Simulation summary

pristine GaN(10-10), etch step *NH + HCl(g) → Cl (on 1 Ga) + *NH-H (HCl splitting its H-Cl bond; once the site has reacted with 1 HCl), periodic slab with a lateral area of 0.99 nm² | r2SCAN+rVV10 | newly formed N–H bond distance in the product state 1.03 Å
(0001)-oriented β-Si3N4 capped with F and NH at respective areal densities of 6.0 and 6.0 per nm², etch step (*N)SiF3 + H(g) → *NH + SiF3(g) (H• breaking the last Si-N back bond, from the N side; once the site has reacted with 2 HF), periodic slab with a lateral area of 1.50 nm² | r2SCAN+rVV10 | newly formed N–H bond distance in the product state 1.01 Å